Calculations on Sr$_2$PbSnO$_6$ (space group Fm$\bar{3}$m) with DFT-PBEsol yield a frequency of the lowest Γ-point optical mode (negative values denote imaginary frequencies) of -204.9 cm⁻¹. With DFT-PBE, we obtain for Zn$_2$YNbO$_6$ (space group Cc) a formation energy from the elements of -2.35 eV/atom. With DFT-PBE, we obtain for a two-dimensional crystal of CdP$_2$SnS$_6$ a CBM depth below vacuum of 3.73 eV. Calculations on InAl$_3$N$_4$ (space group Cm) (+1% axial strain in the [001] direction) with PET-OMAD-S (machine-learned potential) yield an energy relative to the unstrained structure of 0.897 meV atom⁻¹ and a tension-positive uniaxial stress of 2.442 GPa.